DFT results

interstitial H near the interface of amorphous Al2O3 on amorphous InGa3Zn2O8, 1.9 Å into the amorphous Al2O3 from interface 1, bonded to 1 O at charge +1, bonded to 1 Ga at charge -1 by TASK (remark: one site in one model; a metastable level in HSE06; the H stays a proton, with its electrons on the stack's own atoms; its depth differs with its charge; the same calculation in HSE06 missed its lab check) -> trap energy ET − EV for the 0/-1 transition, with respect to the a-InGa3Zn2O8 valence band 2.29 eV
non-crystalline In–Ga–Zn oxide with [In]:[Ga]:[Zn] = 2:1:2, O atom (bonded to 2 In and 1 Zn; 3.19 Å from the defect) at interstitial H (charge +1; as a hydroxyl; nearest metals Zn at 2.5 Å, Zn at 2.6 Å, In at 2.8 Å, Zn at 2.9 Å and Zn at 3.0 Å) by r²SCAN (remark: not checked against measurements; a learned potential made the glass; without the cell's charged background, about 0.2 eV higher per unit of positive charge; with the core hole its sign may differ) -> O 1s binding energy shift without final-state effects, relative to the O average in the defect-free film -0.09 eV, initial-state oxygen 1s core-electron binding energy minus that of the same atom without the defect 0.08 eV
gaseous Mo(CO)2(PMe3), name: dicarbonyl(trimethylphosphine)molybdenum by B2GP-PLYP-D3(BJ)//ωB97X-D3(BJ) (remark: not checked against measurements) -> IE_v 7.08 eV, adiabatic ionization energy 6.79 eV, E(neutral) − E(anion) with both at the neutral equilibrium geometry 0.81 eV, adiabatic electron affinity 0.90 eV, vertical electron detachment energy of the anion 0.90 eV
intermediate formed when Ga(C2H5)3 undergoes gas-phase ligand exchange with BH3 to yield GaH(C2H5)2 and BH2CH2CH3, S = 0, new bonds formed and old bonds not yet broken by ωB97M-V//ωB97X-D3(BJ) (remark: not checked against measurements) -> relative enthalpy at 298 K (vs. separated reactants) -117.5 kJ/mol
F on O's site in amorphous InGaZnO4 (cooled at 270 K/ps), at an O site originally bonded to Zn at 1.89 Å, Zn at 1.95 Å, Zn at 2.10 Å, In at 2.17 Å, Fermi level at the conduction band minimum, against ½F2 and ½O2 by r²SCAN (remark: a learned potential made the glass; not checked against measurements; one site in one model) -> defect formation energy, q = +1 -0.72 eV
gas-phase dissociation Si(tBu)Cl3⁻ → Si(tBu)Cl2⁻ + Cl by ωB97M-V//ωB97X-D3(BJ) (remark: not checked against measurements) -> energy of dissociation at 0 K 2.72 eV
amorphous SiO2 with 4.1 OH per nm², C atom (in a molecule with no bond to the surface; bonded to 3 C and Hf; one of 2 alike) of intact adsorbed Hf(MeCp)2Me(OMe), coverage 0.69 per nm² by PBEsol ΔSCF on r2SCAN+rVV10 geometries (remark: its lab check passed, but had no case like this; one small patch, and a learned potential made the glass; the surface is metastable, as it has a lower form) -> carbon 1s ionisation energy referred to the adsorbate-free surface's vacuum level after calibration against a single measured line 290.34 eV
CTa (Fm-3m), germanium diffusion via vacancies, substitutional on the C site, paired with V_C by r²SCAN -> Bader charge on Ge in the most stable configuration -1.19 e, μ(Ge) in the lowest-energy state 0.0 μ_B, ΔV_rel (ground state) 11.5 Å^3, shortest Ge–Ta interatomic distance in the most stable configuration 2.43 angstrom, shortest Ge–C interatomic distance in the most stable configuration 3.16 angstrom
anatase (O2Ti), aluminum–vacancy defect pair (Al_Ti–V_O), charge +2, spin 1/2, about C1 symmetry, nucleus: Ti with 6 O at 1.86 to 2.05 Å, 2.05 Å from the atom with the most spin by r2SCAN on HSE06 geometries (remark: the defect's images may have set the spin's place; in a test radical the isotropic part was over 25% off the all-electron value) -> isotropic HFCC of titanium-47 5.32 MHz, ⁴⁷Ti anisotropic hyperfine coupling b (A∥ = a + 2b) -0.25 MHz
amorphous GaZnO_x (Ga/Zn = 5/1), O atom (bonded to 2 Ga and 1 Zn; 3.06 Å from the defect) at interstitial H (charge -1; as H on metal; nearest metals Ga at 1.5 Å, Ga at 1.8 Å, Ga at 3.0 Å, Ga at 3.1 Å and Ga at 3.2 Å) by LAK on r2SCAN geometries (remark: such values missed their lab check; a learned potential made the glass; usually not the lowest form at this charge) -> C_Q (e²qQ/h) of ¹⁷O -4.40 MHz
cubic O3Y2 (Ia-3), vacancy–hydrogen defect pair (V_O–H_i), q = -1 by r²SCAN (remark: leaves out electrons in basins with no nucleus) -> Q_Y (Bader, single atom at r = 3.2 Å from the defect centre) 2.19 e, Q_O (Bader, single atom at r = 3.3 Å from the defect centre) -1.48 e, Q_O (Bader, single atom at r = 4.0 Å from the defect centre) -1.45 e, mean QTAIM charge q(Y) of 2 atoms 4.1 Å from the centre of the defect 2.20 e, Q_O (Bader, single atom at r = 4.2 Å from the defect centre) -1.45 e, Q_Y (Bader, single atom at r = 4.2 Å from the defect centre) 1.95 e
V_O + N near the interface of a-Al2O3 on a-SiO2, 0.6 Å into the a-Al2O3 from interface 1 by HISS (remark: one site in one model; shallow levels aren't counted; includes a wider rearrangement of the stack) -> most stable defect charge state with the Fermi energy at the amorphous Al2O3 valence-band edge 2 e, q at EF = E_CBM of amorphous Al2O3 -1 e
beta-N4Si3 (P6_3/m), V_N, 6h position of the nitrogen sublattice, defect charge +1, 1×10^20 defects per cm³, scattering by free carriers ignored by PBEsol (partly with r2SCAN force constants) + T-matrix and Boltzmann transport (remark: the same calculation in r2SCAN missed its lab check on dopants that give free carriers; the defect's scattering is probably a little low; this method makes the pure crystal's conductivity far too high; a lower structure may have been missed; this charge state may not be the stable one) -> average phonon-defect scattering rate at 2 THz 1.8 ns⁻¹, average phonon-defect scattering rate at 3 THz 59 ns⁻¹, average phonon-defect scattering rate at 4 THz 100 ns⁻¹, average phonon-defect scattering rate at 6 THz 100 ns⁻¹, average phonon-defect scattering rate at 8 THz 100 ns⁻¹, average phonon-defect scattering rate at 12 THz 110 ns⁻¹
argutite (GeO2), silicon incorporated on the germanium sublattice by HSE -> Si–O nearest-neighbour bond length for charge 0 1.79 angstrom, magnitude of the Si displacement from its lattice site for defect charge 0 0.00 angstrom
gas-phase reaction HCl + Si(OH)(OSiH3)3 → H2O + SiCl(OSiH3)3, second reactant: a molecular model of a lone silanol; surface modeled: silica by ωB97M-V//ωB97X-D3(BJ) -> κ_Eck at 100 °C for the highest-lying TS 1, κ_Eck at 200 °C for the highest-lying TS 1, κ_Eck at 300 °C for the highest-lying TS 1, κ_Eck at 400 °C for the highest-lying TS 1
aqueous conversion of [Cu(OH)2(H2O)3] (square pyramidal, doublet) to [Cu(OH)2(H2O)2] (square planar, doublet), stoichiometry completed with H₂O(l) by r2SCAN-D4/SMD//B3LYP-D4 with no outer waters (remark: not checked against measurements) -> standard-state Gibbs free energy change (25 °C) -0.1 kJ/mol
polar orthorhombic (Pca21) HfO2 with Mg on 3.12% of the cation sites and compensating vacancies on 1.56% of the O sites, (111) film at -3% biaxial strain, one quasi-random Hf31MgO63 cell, lowest unconstrained path found for polarization reversal in 32 formula units by r2SCAN+rVV10 -> volume per cation site at the transition state 32.07 Å^3, calculated energy gap (at the transition state) 4.3 eV
gaseous TiF4(PMe3)⁺, doublet, in loosely held pieces, cation of: tetrafluoro(trimethylphosphine)titanium by ωB97X-D3(BJ) -> net Hirshfeld charge on the Ti atom 0.78 e, least positive fluorine partial atomic charge (Hirshfeld) -0.26 e, maximum Hirshfeld partial charge among the F atoms -0.05 e, Hirshfeld atomic spin population of titanium 0.98, lowest Hirshfeld spin population on a single F atom 0.00, highest fluorine atomic spin population (Hirshfeld) 0.01
gaseous InMe(SiH3), name: methyl(silyl)indium by ωB97M-V//ωB97X-D3(BJ) -> excess-electron orbital RMS radius (optimised anion) 2.3 angstrom
rock-salt MgO, phosphorus incorporated on the magnesium sublattice, q = +3 by HSE -> isotropic on-site force constant of P 35.4 eV/Å²
non-crystalline In–Ga–Zn oxide with [In]:[Ga]:[Zn] = 3:1:1, Zn atom (neighbours O at 1.89, 1.91 and 1.97 Å; nearest metal In at 2.92 Å; 2.59 Å from the defect) at an O vacancy (charge +2; the missing O was bonded to 1 In and 3 Zn; nearest metals Zn at 2.2 Å, Zn at 2.6 Å, In at 2.7 Å, Zn at 2.7 Å and Zn at 3.3 Å) by HSE06 on r2SCAN geometries (remark: such values missed their lab check; a learned potential made the glass) -> nuclear quadrupole coupling constant C_Q of ⁶⁷Zn 47.8 MHz, asymmetry ηQ of the quadrupole coupling tensor 0.55
zinc-blende AlAs, hydrogen in an interstitial position, in the energetically most favorable arrangement on its migration route by HSE (remark: not checked against measurements) -> charge-state +1 relaxation volume, Fermi level pinned to the valence band edge 10.6 Å^3, relaxation volume in charge state +1 with the Fermi level at the conduction band minimum 7.3 Å^3
2H-MoSe2, fluorine in an interstitial position by DD-RSH-CAM -> F–Se nearest-neighbour bond length for charge +1 1.71 angstrom
amorphous HfO2 with 6.7 OH per nm², reaction FC6H4NH2 → FC6H4NH2* (which only swaps a proton with the surface), 1.19 nm² cell by r2SCAN+rVV10 (remark: not checked against measurements; one patch of a glass that a learned potential made; other bonds change too; the step only swaps a proton, and leaves the molecule whole) -> reaction energy to the adsorbed products, relative to the separated reactants -1.39 eV
Ruddlesden-Popper Sr5Ti4O13, (001) film at -2% biaxial strain, space group Ccce by r2SCAN+rVV10 (remark: not checked against measurements) -> O contribution to the valence band maximum 0.96, proportion of the conduction band edge derived from titanium states 0.95
beta-Ga2O3 (C2/m), iron–hydrogen defect pair (Fe_Ga–H_i), charge +1, at a 6-fold site of Ga, Cs symmetry, atom: the defect's H, with 1 O as neighbours by r²SCAN -> highest local vibrational mode (LVM) frequency with only this atom allowed to move 2023 cm^-1, Einstein-oscillator wavenumber ν̃_E for one atom vibrating along its second-stiffest axis in an otherwise rigid lattice 1367 cm^-1, Einstein wavenumber along the softest principal axis (all other atoms fixed) 1308 cm^-1
Ge–Si bond oxidation in GeH2(OH)-SiH3 (SiGe cluster model) by aqueous H2O2, reactants plus 3 explicit H2O, etchant conc. 1 M, multistep oxidative route by PBE0-D3(BJ)/SMD//B3LYP-D4 (remark: this method missed its lab check) -> Gibbs energy change ΔG for forming the prereaction complex from the separated reactants at 25 °C 18.0 kJ/mol, Gibbs free energy of the first transition state (Si-O bond formation and 2 H transfers) relative to the separated reactants at 25 °C 75.6 kJ/mol, G_rel (intermediate, scissile bond intact, 25 °C, zero at separated reactants) 62.0 kJ/mol, Gibbs energy of the second transition state relative to the separated reactants (Ge-O forms, Ge-Si breaks, O-O breaks and 2 H transfers, 25 °C) 88.1 kJ/mol, product-complex free energy at 25 °C, referenced to the free reactants -415.7 kJ/mol
0.25 ML O(fcc)/Ir(111)-(2×2), Cl atom (bonded to Ti; one of 2 alike) of intact adsorbed TiCl4, adsorbed at a surface density of 0.98 × 10¹⁴ per cm² by PBEsol ΔSCF on r2SCAN+rVV10 geometries (remark: not checked against measurements) -> Cl 2p3/2 binding energy plus the adsorbate-free surface's work function minus the 2p3/2 binding energy of Cl bonded to Ti in gaseous TiCl4 -2.63 eV
gaseous SnCl3(NHMe), name: trichloro(methylamido)tin by binary-encounter-Bethe (BEB) theory on Hartree-Fock orbitals with an ωB97M-V threshold (remark: not checked against measurements) -> σ_max (total electron-impact ionization) 16.9 Å², electron energy E_max at peak ionization cross section 72 eV
amorphous indium zinc oxide (1:1 In:Zn) with one O replaced by N, charge state 0, N–In bond lengths 2.15, 2.16 and 2.20 Å by r²SCAN (remark: a learned potential made the glass) -> QTAIM charge of that N atom -1.08 e
unsupported 8-cation-layer ZrO2 (112) slab cleaved from the tetragonal P42/nmc phase, indexing cell: 3.6 × 3.6 × 5.2 Å, adsorbate: O (as peroxide), coverage per face: 3 O per 37 Å² cell by r2SCAN+rVV10 (remark: not checked against measurements) -> eff. coordination no., cation layer 1 from the surface, avg. of both faces 7.1, eff. coordination no., cation layer 2 from the surface, avg. of both faces 6.4, eff. coordination no., cation layer 3 from the surface, avg. of both faces 7.3, eff. coordination no., cation layer 4 from the surface, avg. of both faces 6.4
Σ7 (321)[-111] symmetric tilt grain boundary in bcc Mo by PBEsol + Landauer transport (remark: the same calculation in r2SCAN missed its lab check) -> area-specific resistance 0.732 fΩ m², average probability of electron reflection 47.5 %, area-normalised Landauer conductance, G/A 0.6478 ×10¹⁵ S/m²